With optB88-vdW, we obtain for cadmium(II) chloride (CdCl2) (R-3m) (+3% shear strain between [1-100] and [0001]) a frequency of the lowest Γ-point optical mode (negative values denote imaginary frequencies) of 127.0 1/cm. Calculations on ordered Cd0.5Zn0.5Te (R3m) (-2% biaxial strain in the (0001) plane) with bond-order (force field) yield a frequency of the lowest Γ-point optical mode (negative values denote imaginary frequencies) of 61.22 1/cm.